crystal & symmetry & case & functional & remark & result \\
\hline
Ag$_{3}$Pt & Pm$\bar{3}$m & r2SCAN structure & LAK + Boltzmann transport with a constant relaxation time & the same calculation in r2SCAN missed its lab check on Hall coefficients for a constant mean free path & ordinary low-field Hall coefficient R$_{H}$ at 295 K (negative for electrons) -0.985 ×10⁻¹⁰ m³/C \\
PdBaAs & P$\bar{6}$m2 & r2SCAN structure & PBEsol + Boltzmann transport with a constant mean free path & the same calculation in r2SCAN missed its lab check; without dispersion, so weakly bound layers or chains may lie too far apart; so anisotropic that a polycrystal's value can lie far from the mean & ordinary Hall coefficient R$_{0}$ at 295 K in a weak field parallel to a (negative for electron-like carriers) 7.42 ×10⁻¹⁰ m³/C; ordinary Hall coefficient R$_{0}$ in the low-field limit (T = 295 K, H ∥ c, negative for electrons) 5.15 ×10⁻¹⁰ m³/C; low-field ordinary Hall constant at 295 K, averaged over field directions (positive if hole-like) 6.66 ×10⁻¹⁰ m³/C \\
AgMgLa & P$\bar{6}$2m & r2SCAN structure & HSE06 + Boltzmann transport with a constant mean free path & the same calculation in r2SCAN missed its lab check & ordinary Hall coefficient R$_{0}$ at 295 K in a weak field parallel to a (negative for electron-like carriers) 0.466 ×10⁻¹⁰ m³/C; ordinary Hall coefficient R$_{0}$ in the low-field limit (T = 295 K, H ∥ c, negative for electrons) 7.53 ×10⁻¹⁰ m³/C; low-field ordinary Hall constant at 295 K, averaged over field directions (positive if hole-like) 2.82 ×10⁻¹⁰ m³/C \\
ZrNiP2 & P4/nmm & r2SCAN structure & r2SCAN + spin-orbit coupling + Boltzmann transport with a constant mean free path & the same calculation in r2SCAN missed its lab check; a component's sign depends on the scattering that is assumed; so anisotropic that a polycrystal's value can lie far from the mean & ordinary Hall coefficient R$_{0}$ at 295 K in a weak field parallel to a (negative for electron-like carriers) -1.83 ×10⁻¹⁰ m³/C; ordinary Hall coefficient R$_{0}$ in the low-field limit (T = 295 K, H ∥ c, negative for electrons) -4.15 ×10⁻¹⁰ m³/C; low-field ordinary Hall constant at 295 K, averaged over field directions (positive if hole-like) -2.60 ×10⁻¹⁰ m³/C \\